Compound, Symmetry, Case, Functional, Theoretical band gap [eV]
Hg3Ag, Pmm2, on the lattice of Au3Ag, DFT (LDA), 0.00